| Compound | Space group | System | Functional | Electron effective mass [m₀] |
|---|---|---|---|---|
| Na4SnO3 | No. 9 | -1.6% (100) biaxial strain | PBEsol+D3(BJ) | 1.47 |
| GeSi2N4 | R3m | - | LDA | 0.37 |